First-principles data

Pd solute in W2C in P-31m, No. 162 (rich limits set by the pure elements or spontaneous vacancies, ignoring other compounds) was studied in optB86b-vdW on r2SCAN geometries (remark: the same calculation in r2SCAN missed its lab check), where its equilibrium activation energy for diffusion by the W vacancy mechanism, relative to its most stable site (W-rich limit) equals 4.37 eV and its activation energy for W-vacancy-mediated diffusion at equilibrium under C-rich conditions, referenced to the most stable site equals 4.29 eV.